Sr6SiGeO2 (Pmn21) was studied in PBEsol, where its energy relative to the composition-weighted average of Sr3SiO and Sr3GeO in their Pnma forms equals 0.025 meV/atom.